According to r²SCAN+rVV10, Zr2Si2AsTe in No. 99 has a share of sunlight that a flat surface absorbs of 49 %, a plasmonic quality −ε1/ε2 at 633 nm of 0.00 and a reflectance at 633 nm of 52 %.
According to r²SCAN, Sr2CaAl3 in No. 166 has a share of sunlight that a flat surface absorbs of 36 %, a plasmonic quality −ε1/ε2 at 555 nm of 0.48, a reflectance at 555 nm of 56 %, a transmittance of daylight through a film 10 nm thick of 37 %, a contrast of the reflectance between polarisations at 555 nm of 13 points and a ratio of the second-greatest to the greatest of the three principal plasma energies of 1.
According to r²SCAN, TiMoC2 in R-3m has a share of sunlight that a flat surface absorbs of 43 %, a plasmonic quality −ε1/ε2 at 633 nm of 0.00, a reflectance at 633 nm of 47 %, a transmittance of daylight through a film 10 nm thick of 32 %, a contrast of the reflectance between polarisations at 633 nm of 6 points and a ratio of the second-greatest to the greatest of the three principal plasma energies of 1.
At the r²SCAN level, Ti2MoRu in No. 225 shows a share of sunlight that a flat surface absorbs of 35 %, a plasmonic quality −ε1/ε2 at 633 nm of 0.00, a reflectance at 633 nm of 53 %, a transmittance of daylight through a film 10 nm thick of 18 %, a contrast of the reflectance between polarisations at 633 nm of 0 points and a mean ε2 of the transitions between bands from 800 to 2500 nm of 34.6.
According to r²SCAN, Ca2Pd2Al in No. 15 has a share of sunlight that a flat surface absorbs of 34 %, a plasmonic quality −ε1/ε2 at 633 nm of 0.68, a reflectance at 633 nm of 67 %, a transmittance of daylight through a film 10 nm thick of 37 %, a contrast of the reflectance between polarisations at 633 nm of 21 points and a ratio of the second-greatest to the greatest of the three principal plasma energies of 0.56.
According to r²SCAN, Pd6SbTe2 in No. 107 has a share of sunlight that a flat surface absorbs of 38 %, a plasmonic quality −ε1/ε2 at 800 nm of 0.37, a reflectance at 800 nm of 64 %, a transmittance of daylight through a film 10 nm thick of 33 %, a contrast of the reflectance between polarisations at 800 nm of 4 points and a ratio of the second-greatest to the greatest of the three principal plasma energies of 1.
At the r²SCAN level, BiThTe in P4/nmm shows a share of sunlight that a flat surface absorbs of 52 %, a plasmonic quality −ε1/ε2 at 633 nm of 0.00, a reflectance at 633 nm of 35 % and a transmittance of daylight through a film 10 nm thick of 37 %.
At the r²SCAN level, AuSnSb in No. 194 shows a share of sunlight that a flat surface absorbs of 19 %, a plasmonic quality −ε1/ε2 at 633 nm of 1.16, a reflectance at 633 nm of 80 %, a transmittance of daylight through a film 10 nm thick of 14 %, a contrast of the reflectance between polarisations at 633 nm of 6 points and a mean ε2 of the transitions between bands from 800 to 2500 nm of 92.4.
According to r²SCAN, BaGa4 in No. 139 has a share of sunlight that a flat surface absorbs of 38 %, a plasmonic quality −ε1/ε2 at 532 nm of 0.03, a reflectance at 532 nm of 58 %, a transmittance of daylight through a film 10 nm thick of 17 % and a contrast of the reflectance between polarisations at 532 nm of 2 points.
At the r²SCAN level, Mg2Pt3AlGe3 in No. 119 shows a share of sunlight that a flat surface absorbs of 27 %, a plasmonic quality −ε1/ε2 at 633 nm of 2.32, a reflectance at 633 nm of 81 % and a transmittance of daylight through a film 10 nm thick of 61 %.
According to r²SCAN+rVV10, InTe2 in No. 164 has a share of sunlight that a flat surface absorbs of 40 %, a plasmonic quality −ε1/ε2 at 633 nm of 0.00, a reflectance at 633 nm of 57 %, a transmittance of daylight through a film 10 nm thick of 16 % and a contrast of the reflectance between polarisations at 633 nm of 7 points.
At the r²SCAN level, Ca3Cd2 in No. 127 shows a share of sunlight that a flat surface absorbs of 22 %, a plasmonic quality −ε1/ε2 at 633 nm of 2.16, a reflectance at 633 nm of 81 % and a transmittance of daylight through a film 10 nm thick of 54 %.
At the r²SCAN level, Ti2AlC MAX phase in No. 194 shows a share of sunlight that a flat surface absorbs of 49 %, a plasmonic quality −ε1/ε2 at 450 nm of 0.00, a reflectance at 450 nm of 48 % and a contrast of the reflectance between polarisations at 450 nm of 1 points.
According to r²SCAN+rVV10, BaHg2 in No. 74 has a share of sunlight that a flat surface absorbs of 39 %, a plasmonic quality −ε1/ε2 at 555 nm of 0.58, a reflectance at 555 nm of 56 %, a transmittance of daylight through a film 10 nm thick of 34 %, a contrast of the reflectance between polarisations at 555 nm of 26 points and a ratio of the second-greatest to the greatest of the three principal plasma energies of 0.95.
At the r²SCAN level, NbPt2 in No. 71 shows a share of sunlight that a flat surface absorbs of 40 %, a plasmonic quality −ε1/ε2 at 633 nm of 0.00, a reflectance at 633 nm of 57 % and a transmittance of daylight through a film 10 nm thick of 18 %.
According to r²SCAN, AuGa8 in R-3m has a share of sunlight that a flat surface absorbs of 9 %, a plasmonic quality −ε1/ε2 at 633 nm of 2.36, a reflectance at 633 nm of 89 %, a transmittance of daylight through a film 10 nm thick of 11 %, a contrast of the reflectance between polarisations at 633 nm of 9 points and a mean ε2 of the transitions between bands from 800 to 2500 nm of 83.8.
At the r²SCAN level, TaRuSi in No. 62 shows a share of sunlight that a flat surface absorbs of 45 %, a plasmonic quality −ε1/ε2 at 633 nm of 0.00, a reflectance at 633 nm of 53 %, a transmittance of daylight through a film 10 nm thick of 18 %, a contrast of the reflectance between polarisations at 633 nm of 1 points and a ratio of the second-greatest to the greatest of the three principal plasma energies of 0.79.
At the r²SCAN level, tetragonal BaNi2As2 shows a share of sunlight that a flat surface absorbs of 49 %, a plasmonic quality −ε1/ε2 at 633 nm of 0.00, a reflectance at 633 nm of 40 %, a transmittance of daylight through a film 10 nm thick of 48 %, a contrast of the reflectance between polarisations at 633 nm of 7 points and a ratio of the second-greatest to the greatest of the three principal plasma energies of 1.
According to r²SCAN+rVV10, InSb2Te in No. 166 has a share of sunlight that a flat surface absorbs of 10 %, a plasmonic quality −ε1/ε2 at 532 nm of 3.93, a reflectance at 532 nm of 91 % and a transmittance of daylight through a film 10 nm thick of 23 %.
At the r²SCAN level, BaBeSn3 in No. 221 shows a share of sunlight that a flat surface absorbs of 24 %, a plasmonic quality −ε1/ε2 at 532 nm of 1.23, a reflectance at 532 nm of 73 %, a transmittance of daylight through a film 10 nm thick of 25 % and a contrast of the reflectance between polarisations at 532 nm of 0 points.
At the r²SCAN+rVV10 level, BaLuTe2 in No. 166 shows a share of sunlight that a flat surface absorbs of 62 % and a plasmonic quality −ε1/ε2 at 800 nm of 0.20.
At the r²SCAN+rVV10 level, LuIrC in P42/mmc shows a share of sunlight that a flat surface absorbs of 45 %, a plasmonic quality −ε1/ε2 at 633 nm of 0.00, a reflectance at 633 nm of 48 % and a contrast of the reflectance between polarisations at 633 nm of 13 points.
At the r²SCAN level, ThSb (thorium monoantimonide) in No. 225 shows a share of sunlight that a flat surface absorbs of 56 %, a plasmonic quality −ε1/ε2 at 800 nm of 0.00, a reflectance at 800 nm of 25 % and a transmittance of daylight through a film 10 nm thick of 51 %.
At the r²SCAN level, MgHgIn in I4mm shows a share of sunlight that a flat surface absorbs of 11 %, a plasmonic quality −ε1/ε2 at 250 nm of 3.42, a reflectance at 250 nm of 81 %, a transmittance of daylight through a film 10 nm thick of 19 % and a contrast of the reflectance between polarisations at 250 nm of 0 points.
According to r²SCAN, Li4PdPt in No. 191 has a share of sunlight that a flat surface absorbs of 40 %, a plasmonic quality −ε1/ε2 at 633 nm of 0.00, a reflectance at 633 nm of 56 % and a transmittance of daylight through a film 10 nm thick of 27 %.
According to r²SCAN, BaAl4 in No. 139 has a share of sunlight that a flat surface absorbs of 40 %, a plasmonic quality −ε1/ε2 at 555 nm of 0.00, a reflectance at 555 nm of 60 %, a transmittance of daylight through a film 10 nm thick of 13 % and a contrast of the reflectance between polarisations at 555 nm of 2 points.
According to r²SCAN, Mo2SbS2 in No. 11 has a share of sunlight that a flat surface absorbs of 59 % and a transmittance of daylight through a film 200 nm thick of 0.0 %.
According to r²SCAN, LiInGa in No. 62 has a share of sunlight that a flat surface absorbs of 35 %, a plasmonic quality −ε1/ε2 at 350 nm of 1.10, a reflectance at 350 nm of 69 %, a transmittance of daylight through a film 10 nm thick of 16 %, a contrast of the reflectance between polarisations at 350 nm of 13 points and a ratio of the second-greatest to the greatest of the three principal plasma energies of 0.97.
At the r²SCAN level, LiMgPt in F-43m shows a share of sunlight that a flat surface absorbs of 39 %, a plasmonic quality −ε1/ε2 at 633 nm of 0.10, a reflectance at 633 nm of 52 %, a transmittance of daylight through a film 10 nm thick of 26 %, a contrast of the reflectance between polarisations at 633 nm of 0 points and a mean ε2 of the transitions between bands from 800 to 2500 nm of 14.2.
At the r²SCAN level, YRh4B in No. 191 shows a share of sunlight that a flat surface absorbs of 35 %, a plasmonic quality −ε1/ε2 at 250 nm of 0.49, a reflectance at 250 nm of 49 % and a transmittance of daylight through a film 10 nm thick of 18 %.
At the r²SCAN level, LiCaTl in No. 62 shows a share of sunlight that a flat surface absorbs of 33 %, a plasmonic quality −ε1/ε2 at 350 nm of 0.32, a reflectance at 350 nm of 37 %, a transmittance of daylight through a film 10 nm thick of 36 % and a contrast of the reflectance between polarisations at 350 nm of 13 points.
At the r²SCAN level, MgIr7 in Fm-3m shows a share of sunlight that a flat surface absorbs of 21 %, a plasmonic quality −ε1/ε2 at 633 nm of 0.73, a reflectance at 633 nm of 75 %, a transmittance of daylight through a film 10 nm thick of 12 %, a contrast of the reflectance between polarisations at 633 nm of 0 points and a ratio of the second-greatest to the greatest of the three principal plasma energies of 1.